Compound	Symmetry	Theory	Result	experimental value
MnTiO2(OH)2	Fdd2	r2SCAN+U	density 3.88 g/cm³; energy above competing phases 46 meV/atom	-
orthorhombic bismuth ferrite	-	r2SCAN+U	largest atomic moment 3.95 μB; magnetisation 0.00 T; lead of parallel spins over the best other order -197 meV per magnetic atom	BiFeO3 (R3c): ordered moment = 3.75 μB (for Fe); BiFeO3 (rhombohedral perovskite): saturation magnetisation = 0.00616 T (weak ferromagnetism of antiferromagnet, polycrystalline film on glass)
Cu2In2O5	Pna21	r2SCAN+U	formation energy -1.43 eV/atom	-
VIrBe2	Fm-3m	r2SCAN	density 9.88 g/cm³; cohesive energy 5.25 eV/atom; states at Fermi level 0.857 per eV per atom	-